DFT results

rev-vdW-DF2//r2SCAN+rVV10 run on bare TiN(100), MoCl5 adsorbed on a full inhibitor layer of pivalic acid (bound by tBuCOOH → C5H9O2* + ½ H2; 3.9 per nm²), 1.78 nm² cell (remark: not checked against measurements; the adsorbed precursor is ionized, so this holds only at about one per cell; the reference layer relaxed to a lower form) finished: energy of molecular adsorption, with negative values meaning bound = -1.23 eV
optB88-vdW//rev-vdW-DF2 run on elementary step *Al(N(CH3)2)2F → *Al(N(CH3)2)2 + *F over the Al-terminated Al3Ti (110) facet (remark: this method puts whole depositions too far uphill) finished: ΔE_r (each adsorbed species calculated separately) = 0.50 eV
rev-vdW-DF2 run on one Ca atom on a free-standing 1H-TaS2 monolayer with a top-bottom S vacancy pair at the closest possible separation, where it lands finished: Bader charge of Ca = 1.41 e, Hirshfeld spin moment of Ca = 0.03 μB, spin moment of the whole cell (N↑ − N↓) = 0.86 μB, nearest-neighbor Ca–S distance = 2.70 angstrom, nearest-neighbor Ca–Ta distance = 3.20 angstrom
r2SCAN+rVV10 run on unsupported (001) nanosheet comprising 6 cationic layers of antipolar Pbca-Hf0.5Zr0.5O2, indexed on a 10.0 × 5.2 × 5.1 Å cell, Hf and Zr in alternate planes, with 2 H2O taken up on each face per 53 Å² cell (remark: not checked against measurements) finished: energy with respect to the bulk monoclinic (P21/c) phase and isolated H2O at 0 K = 194.4 meV per cation, parent-crystal ΔE vs. bulk monoclinic (P21/c) = 22.0 meV per cation
HSEsol run on wurtzite zinc monoxide [P6_3mc], Sn atom occupying a Zn lattice site, in its lowest form at each charge (remark: unreliable, as a carrier is only weakly bound; not checked against measurements) finished: change in formation energy per unit tensile biaxial strain in the (001) plane for charge state +1 with the Fermi level at the valence band maximum = -145 meV/%, strain derivative of the defect formation energy under uniaxial tension along [100], charge state +1, Fermi level at the VBM = -40 meV/%
PBE0-D3(BJ) run on gaseous BiPh3 finished: magnitude of the dipole moment = 0.25 D, energy of the highest occupied molecular orbital = -6.63 eV, theoretical HOMO–LUMO gap = 5.98 eV, zero-point vibrational correction = 712.1 kJ mol⁻¹, standard-state entropy at 298 K = 558 J/(mol K), harmonic wavenumber of the most intense infrared absorption = 721 1/cm
DFT-r2SCAN run on Co substituting for Si at the coincidence interface of Si-terminated CoSi2(111) with Ta-terminated WC-type TaN(0001), substituting for Si 3.2 Å from the interface plane, one antisite atom per 0.86 nm², matched at 7:12 surface cells, rotated by 10.9°, TaN strained by -2.2% and -2.2% (remark: not checked against measurements; an idealized interface, with no sites tried inside the TaN; the antisite atom relaxes over 1 Å off that site) finished: energy change on moving the solute from a substitutional site in bulk CoSi2 to the segregation site = 0.08 eV
HSE06//r2SCAN+rVV10 run on monolayer MoS2 with Cl_S substitutions at a density of 5.7 nm⁻², 1.40 nm² cell (remark: a rebuilt layer, which a real surface needn't reach) finished: VBM position of the slab on the absolute vacuum scale = -5.55 eV, CBM of the slab vs. vacuum = -4.86 eV
rev-vdW-DF2 run on bare (001) surface of the monoclinic polymorph of HfO2, ordered monolayer of the carboxylic acid C11H5F17O2 (R-COOH → RCOO* + H*, R = 1H,1H,2H,2H-perfluorodecyl, H* on a surface anion), 2.53 molecules per nm², 2 per cell (remark: this kind of calculation missed its lab check; such changes were mostly too negative; includes a rearrangement of the surface) finished: work function shift ΔΦ on coating (vacuum-level step, excluding band bending) = -0.97 eV
rev-vdW-DF2 run on surface reaction H2_ads + Br_ads → HBr_ads + H_ads on W(110) (remark: not checked against measurements) finished: ΔE_r (each adsorbed species calculated separately) = 1.47 eV
scalar-relativistic r2SCAN run on Cr + Sr system (two neutral atoms in free space), lowest electronic state found, spin-unrestricted finished: difference between the numbers of majority- and minority-spin electrons at 1.8 Å = 4, difference between the numbers of majority- and minority-spin electrons at 2.4 Å = 6, difference between the numbers of majority- and minority-spin electrons at 2.6 Å = 6, difference between the numbers of majority- and minority-spin electrons at 2.8 Å = 6
B3LYP-D4/C-PCM run on second transition state in the aqueous cleavage of the Si-N bond of Si(NH2)3-NHSiH3 (a cluster model of silicon nitride) by water (helped by F⁻), 3 further explicit waters, etchant at 1 mol/L, associative path; at this point: H transfer finished: interatomic distance r(Si-N) for the bond to the departing group = 1.901 angstrom, magnitude of the imaginary wavenumber = 944 1/cm
ωB97X-D3(BJ) run on gaseous SnH2Ph⁺, singlet, cation of: dihydrido(phenyl)tin finished: zero point energy (ZPE) = 2.855 eV
transition-state theory on HSE06-D3(BJ)//r2SCAN+rVV10 run on a-SiO2 with a surface OH coverage of 4.1 per nm², bis(cyclopentadienyl)dimethylhafnium adsorbed on a full inhibitor layer of butylphosphonic acid (bound by BuPO3H2 + OH* → PC4H10O3* + H2O; 3.4 per nm²), 1.45 nm² cell, gas at 10 Pa (remark: not checked against measurements; one patch of a glass that a learned potential made; the slab has a lower form; with estimated vibrations) finished: log₁₀ of the equilibrium fractional surface coverage of the undissociated molecule at 250 °C, reactions excluded = -7.6
DD-PBE0 run on +2 charge state of the peroxide created when holes self-trap in an amorphous InGaZnO4 model cooled at 270 K/ps, on atoms within a few Å of an O site at the top of the valence band, originally bonded to Zn at 1.94 Å, Zn at 1.99 Å, Zn at 2.00 Å, In at 2.22 Å (remark: a learned potential made the glass; not checked against measurements, and a related check on crystals missed; one site in one model) finished: (2+/0) charge transition level below the CBM = 2.17 eV, (2+/0) charge transition level above the VBM = 1.41 eV
DFT-r2SCAN run on wurtzite AlN [P63mc], interstitial C, in its lowest form at each charge (remark: not checked against measurements) finished: relaxation volume ΔV_rel of the +2 charge state, Fermi energy at the valence band edge = 12.8 Å³, V_rel (q = +2, E_F = CBM) = 26.3 Å³, change in formation energy per unit tensile biaxial strain in the (001) plane for charge state +2 with the Fermi level at the valence band maximum = 1 meV/%, strain derivative of the defect formation energy under uniaxial tension along [100], charge state +2, Fermi level at the VBM = 0 meV/%
DFT-r2SCAN run on amorphous oxide of In and Ga in the atomic ratio 2:1, O atom (bonded to 3 In and 1 Ga; 3.27 Å from the defect) at interstitial H (charge -1; as H on metal; nearest metals In at 1.8 Å, In at 2.2 Å, Ga at 2.3 Å, In at 2.6 Å and Ga at 3.5 Å) (remark: not checked against measurements; a learned potential made the glass; usually not the lowest form at this charge; without the cell's charged background, about 0.2 eV higher per unit of positive charge; with the core hole its sign may differ) finished: ΔE_B(O 1s, initial state) with respect to the pristine-film O average = 0.55 eV, initial-state O 1s core-level binding energy shift relative to the same atom in the defect-free structure = -0.08 eV
r2SCAN+rVV10 run on clean Ru(0001), (benzene)(1,3-cyclohexadiene)ruthenium adsorbed on a full inhibitor layer of acetylacetone (enol) (bound by Hacac → C5H7O2* + ½ H2; 2.5 per nm²), 1.57 nm² cell (remark: not checked against measurements) finished: energy of molecular adsorption, with negative values meaning bound = -0.88 eV
HSE06+rVV10 on r2SCAN+rVV10 geometries run on one K atom on free-standing monolayer 1H-WSe2 with one W vacancy (remark: the same calculation in r2SCAN+rVV10 missed its lab check) finished: −ΔE_ads at the most stable site, relative to the free atom = 3.00 eV, relative energy of the permeation transition state (reference: isolated atom) = -0.51 eV, ΔE_min (ref. adatom on pristine sheet) = -1.85 eV, transition-state energy for passing through the sheet, relative to an adatom on the pristine sheet = 0.64 eV
ωB97M-V//ωB97X-D3(BJ) run on gas-phase dissociative ionization e⁻ + Rh(C5Me5)(CO)2 → Rh(CO)2⁺ + C5Me5 + 2 e⁻ (remark: not checked against measurements; a ground state's spin is unsure) finished: thermodynamic threshold energy at 0 K = 11.32 eV
RPBE//rev-vdW-DF2 run on the reaction AlH2I* → AlH2* + I* on Al-terminated θ-CuAl2(001) finished: activation energy from the adsorbed reactant = 0.09 eV, E_TS relative to the gas-phase reactant = -1.23 eV
DFT-r2SCAN run on Nb4N3 [I4/mmm], Ru interstitial finished: Bader charge on Ru = -1.23 e, local magnetic moment on Ru = 0.0 μB, relaxation volume = 16.0 Å³, shortest Ru-Nb interatomic distance = 2.30 angstrom
PBEsol ΔSCF on r2SCAN geometries run on sandwich of non-crystalline Al2O3 between tungsten (110) slabs enriched in oxygen by 6.2 atoms per nm², O atom (bonded to 4 Al at 1.78 to 1.95 Å; 3.3 Å into the amorphous Al2O3 from the electrode's outer plane) in a stack (remark: atoms' shifts narrowly missed their lab check; one small model of the interface; the stack has a lower, rebuilt form; the oxide's binding energies are probably too high) finished: BE(O 1s) from the Fermi level after calibration against a single measured line = 532.49 eV
DD-PBE0 on HSE06 geometries run on baddeleyite (zirconium oxide), C interstitial, charge +1, spin 1/2, about C1 symmetry, nucleus: Zr with 7 O at 2.07 to 2.37 Å and 1 C at 2.34 Å, 2.34 Å from the atom with the most spin (remark: this charge is never the stable one) finished: ⁹¹Zr quadrupole coupling constant C_Q = 17.8 MHz, atomic spin population (Voronoi partitioning) = -0.005 electrons